We ran r²SCAN+U on CuMnVO4 [Cmcm, orthorhombic] and found that its average self-force constant of Cu is 82 N/m, its average self-force constant of Mn is 120 N/m, its average self-force constant of V is 673 N/m and its average self-force constant of O is 210 N/m.
We ran r²SCAN+U on CoAlO3 [R-3, rhombohedral] and found that its average self-force constant of Co is 520 N/m, its average self-force constant of Al is 318 N/m and its average self-force constant of O is 309 N/m.
We ran r²SCAN+rVV10 on Sr2GeSe2S2 [P21/m] and found that its average self-force constant of Sr is 62 N/m, its average self-force constant of Ge is 257 N/m, its average self-force constant of Se is 91 N/m and its average self-force constant of S is 129 N/m.
We ran r²SCAN on SrSnS3 [Cmcm, orthorhombic] and found that its average self-force constant of Sr is 79 N/m, its average self-force constant of Sn is 150 N/m and its average self-force constant of S is 101 N/m.
We ran r²SCAN on CaRhRuO6 [P-31c, trigonal] and found that its average self-force constant of Ca is 80 N/m, its average self-force constant of Rh is 516 N/m, its average self-force constant of Ru is 495 N/m and its average self-force constant of O is 190 N/m.
When Sr3P4 [Fdd2] is calculated with r²SCAN+rVV10, the average self-force constant of Sr is 82 N/m and the average self-force constant of P is 119 N/m.
We ran r²SCAN+U on Sr2CoRhO6 [C2/m] and found that its average self-force constant of Sr is 91 N/m, its average self-force constant of Co is 184 N/m, its average self-force constant of Rh is 563 N/m and its average self-force constant of O is 159 N/m.
When SrLaAgS3 [Pnma] is calculated with r²SCAN+rVV10, the average self-force constant of Ag is 75 N/m, the average self-force constant of Sr is 59 N/m, the average self-force constant of La is 124 N/m and the average self-force constant of S is 94 N/m.
When Sr2CaPtO6 [P21/c, monoclinic] is calculated with r²SCAN, the average self-force constant of Sr is 86 N/m, the average self-force constant of Ca is 165 N/m, the average self-force constant of Pt is 763 N/m and the average self-force constant of O is 168 N/m.
We ran r²SCAN+rVV10 on Sr5Sn2As6 [Pbam, orthorhombic] and found that its average self-force constant of Sr is 67 N/m, its average self-force constant of Sn is 148 N/m and its average self-force constant of As is 94 N/m.
We ran r²SCAN on BaGe2P2 [P42mc, tetragonal] and found that its average self-force constant of Ba is 49 N/m, its average self-force constant of Ge is 183 N/m and its average self-force constant of P is 133 N/m.
When CrB-type SrGe [Cmcm, orthorhombic] is calculated with r²SCAN, the average self-force constant of Sr is 64 N/m and the average self-force constant of Ge is 79 N/m.
When Li2CaGeO4 [I-42m, tetragonal] is calculated with r²SCAN, the average self-force constant of Li is 85 N/m, the average self-force constant of Ca is 121 N/m, the average self-force constant of Ge is 599 N/m and the average self-force constant of O is 226 N/m.
We ran r²SCAN+rVV10 on ZnGaSnSb3 [Imm2, orthorhombic] and found that its average self-force constant of Zn is 95 N/m, its average self-force constant of Ga is 115 N/m, its average self-force constant of Sn is 139 N/m and its average self-force constant of Sb is 136 N/m.
When SrCa2Sb2 [P-3m1, trigonal] is calculated with r²SCAN+rVV10, the average self-force constant of Sr is 48 N/m, the average self-force constant of Ca is 71 N/m and the average self-force constant of Sb is 79 N/m.
When C6H12Li2O12S2 [P-1, triclinic] is calculated with r²SCAN+rVV10, the average self-force constant of Li is 55 N/m, the average self-force constant of H is 260 N/m, the average self-force constant of C is 764 N/m, the average self-force constant of O is 461 N/m and the average self-force constant of S is 1172 N/m.
We ran r²SCAN+rVV10 on (C6H8N4)I2 [C2/m] and found that its average self-force constant of C is 830 N/m, its average self-force constant of H is 235 N/m, its average self-force constant of N is 897 N/m and its average self-force constant of I is 32 N/m.
We ran r²SCAN+rVV10 on Cs2GaSb2 [Pnma, orthorhombic] and found that its average self-force constant of Cs is 23 N/m, its average self-force constant of Ga is 122 N/m and its average self-force constant of Sb is 92 N/m.
When Ni(NO3)2·2H2O [P21/c, monoclinic] is calculated with r²SCAN+U+rVV10, the average self-force constant of Ni is 215 N/m, the average self-force constant of N is 942 N/m, the average self-force constant of H is 280 N/m and the average self-force constant of O is 450 N/m.
We ran r²SCAN on BiMg2IrO8 [Cmmm, orthorhombic] and found that its average self-force constant of Bi is 384 N/m, its average self-force constant of Mg is 147 N/m, its average self-force constant of Ir is 869 N/m and its average self-force constant of O is 223 N/m.
When AgGaAl4S8 [P-42m, tetragonal] is calculated with r²SCAN, the average self-force constant of Ag is 51 N/m, the average self-force constant of Ga is 188 N/m, the average self-force constant of Al is 201 N/m and the average self-force constant of S is 158 N/m.
We ran r²SCAN on Sr3Co(CN)3 [P63/m, hexagonal] and found that its average self-force constant of Sr is 91 N/m, its average self-force constant of Co is 457 N/m, its average self-force constant of C is 558 N/m and its average self-force constant of N is 422 N/m.
When Cu2HgSnSeS3 [Cm, monoclinic] is calculated with r²SCAN, the average self-force constant of Cu is 56 N/m, the average self-force constant of Hg is 65 N/m, the average self-force constant of Sn is 189 N/m, the average self-force constant of Se is 124 N/m and the average self-force constant of S is 129 N/m.
We ran r²SCAN on YFe2Si2 [I4/mmm, tetragonal] and found that its average self-force constant of Y is 138 N/m, its average self-force constant of Fe is 149 N/m and its average self-force constant of Si is 184 N/m.